| crystal | space group | case | method | Pt Bader charge [e] | atomic magnetic moment of platinum [μB] | trace of the relaxation volume tensor [Å^3] | minimum Pt-C distance [Å] | minimum Pt-Ti distance [Å] |
|---|---|---|---|---|---|---|---|---|
| Ti2CN | I41/amd | added Pt atom, an ordered alloy, having taken the site of one N, which it pushed off | DFT (r2SCAN) | -1.06 | 0 | 26.1 | 2.15 | 2.38 |